Simulation summary

SnTi<sub>2</sub>Ba<sub>3</sub>O<sub>9</sub> in P4/mmm
functional: GGA-PBEsol
electron effective mass m*: 0.64 m_0

PtK<sub>2</sub>C<sub>2</sub> in P-3m1, +5.4% shear, axes [11-20] and [1-100]
functional: GGA-PBEsol
remark: doubtful
electron effective mass m*: 0.23 m_0

In<sub>3</sub>ScO<sub>6</sub> in R3, ε_[11-20] = +2%, uniaxial
functional: LDA
electron effective mass m*: 0.27 m_0

SrCaSTe in R3m
functional: revTPSS
electron effective mass m*: 0.38 m_0

Na2TiO3 in C2/c
functional: GGA-PBE
electron effective mass m*: 2.70 m_0

SnGeSSe in Pm, +2% biaxial strain in the (001) plane, other dimensions held
functional: rev-vdW-DF2
electron effective mass m*: 0.38 m_0

K<sub>2</sub>SeO in P6<sub>3</sub>mc
functional: LDA
electron effective mass m*: 0.68 m_0

KCsTeCl<sub>6</sub> in F-43m, under biaxial strain of +3% in the (111) plane
functional: r2SCAN+D3(BJ)
remark: doubtful
electron effective mass m*: 0.73 m_0

ZrSnO4 in Pnc2, on the lattice of TiSnO4
functional: LDA
electron effective mass m*: 0.60 m_0

Zn6STe5 in P-4m2
functional: r²SCAN
electron effective mass m*: 0.13 m_0

Cd<sub>3</sub>PbS<sub>4</sub> in R3m
functional: GGA-PBE
electron effective mass m*: 0.28 m_0

Ca<sub>2</sub>SbTaO<sub>6</sub> in I4/m
functional: r2SCAN+D3(BJ)
electron effective mass m*: 0.57 m_0

Cr<sub>2</sub>ScLaO<sub>6</sub> in R3, P = 5 GPa
functional: LDA+U
remark: doubtful
electron effective mass m*: 2.39 m_0

WHfO<sub>5</sub> in C2, under biaxial strain of +3.6% in the (100) plane
functional: SCAN
electron effective mass m*: 2.25 m_0

ordered Sn<sub>0.5</sub>Ge<sub>1.5</sub>SiN<sub>4</sub> in Pm, +6.75% shear, axes [001] and [010]
functional: r2SCAN+rVV10
electron effective mass m*: 0.31 m_0

Cd4Zn2S3Se3 in P3m1, +3% shear strain between [11-20] and [0001]
functional: GGA-PBEsol
electron effective mass m*: 0.09 m_0